Computed values

CuH2 (copper hydride) in No. 136, (1 0 0) slab, 6.3 Å film; LDA; vertical distance between the film's topmost and bottommost nuclei: 5.906 angstrom; smallest interatomic separation: 1.620 angstrom
GaAlAsSb in R3m, (11-20) surface, 6.4 Å film; GGA-PBE; IP: 4.92 eV
LaRu2Si2 (lanthanum ruthenium silicide) in No. 139, (1 0 0) slab, 8.4 Å film; GGA-PBEsol; ⟨d_NN⟩: 2.513 angstrom; vertical distance between the film's topmost and bottommost nuclei: 6.392 angstrom; smallest interatomic separation: 2.345 angstrom
Zn2CdSb2P4 in No. 111; SevenNet-0 (machine-learned potential); maximum zone-centre phonon frequency ω_max of the modelled cell: 259.9 cm^-1